First-principles data

orthorhombic GeF2 (germanium difluoride) (space group Pnma), +3% strain applied along the [010] axis
functional: vdW-DF
electron effective mass m*: 1.07 m₀

monoclinic ordered Ga0.75Al0.25P0.25As0.75 (space group Cm), +1.6% equibiaxial strain in (010)
functional: PBEsol
electron effective mass m*: 0.06 m₀

orthorhombic ordered Sn0.25Ge0.5Si0.25O2 (space group Cmm2), +1% equibiaxial strain in (001)
functional: vdW-DF-cx
electron effective mass m*: 0.22 m₀

monoclinic ordered SnPtS3.5Se0.5 (space group Cm), +3% strain applied along the [100] axis
functional: optB88-vdW
electron effective mass m*: 0.57 m₀

trigonal ordered AlSe0.75S0.25 (space group P3m1), +1.5% equibiaxial strain in (0001)
functional: LDA
electron effective mass m*: 0.69 m₀

tetragonal RbMnSb (space group P4/nmm), (001)-plane biaxial strain: +3%, cell clamped out of plane
functional: PBEsol
remark: doubtful
electron effective mass m*: 1.61 m₀

rhombohedral Mg2AsBr (space group R3m)
functional: vdW-DF
remark: doubtful: the gap is so narrow that the bands may be inverted
electron effective mass m*: 0.15 m₀

CuTaS3 (space group Pnma), +1.2% biaxial strain in the (001) plane
functional: PW91
electron effective mass m*: 0.98 m₀